{"compound": "polar orthorhombic (Pca21) Hf0.5Zr0.5O2", "system": "(011) film at +2% biaxial strain, one quasi-random Hf16Zr16O64 cell, lowest unconstrained path found for polarization reversal in 32 formula units", "method": "HSE06 on r²SCAN+rVV10 geometries", "remark": "not checked against measurements", "activation barrier for ferroelectric switching [meV per formula unit]": 29.7}
{"compound": "wurtzite GaN with 33.3% Gd on the cation sublattice", "system": "(0001) thin film, -1% epitaxial strain, one Ga₃₂Gd₁₆N₄₈ SQS supercell, lowest unconstrained path found for ferroelectric switching of 48 f.u.", "method": "PBEsol", "remark": "not checked against measurements; may be too low", "activation barrier for ferroelectric switching [meV per formula unit]": 47.5}
{"compound": "wurtzite ZnO co-doped with Li (16.7% of cation sites) and Al (16.7% of cation sites)", "system": "stress-free, single Zn₃₂Li₈Al₈O₄₈ special quasirandom structure, collective polarization reversal through the hexagonal-BN-like intermediate", "method": "HSE06 on r²SCAN+rVV10 geometries", "remark": "not checked against measurements", "activation barrier for ferroelectric switching [meV per formula unit]": 84.4}
{"compound": "wurtzite AlN with Be on 8.33% of the cation sites and Ge on 8.33% of the cation sites", "system": "stress-free, one quasi-random Al40Be4Ge4N48 cell, lowest unconstrained path found for polarization reversal in 48 formula units", "method": "PBEsol", "remark": "not checked against measurements", "activation barrier for ferroelectric switching [meV per formula unit]": 83.5}